First-principles data

According to vdW-DF-cx, Al4S4TeSe (space group Cm) (remark: doubtful: it includes the strain energy of another functional's geometry) has a formation energy referenced to the C2/m phases of Al2S2Se and Al2S2Te of 6.315 meV per atom.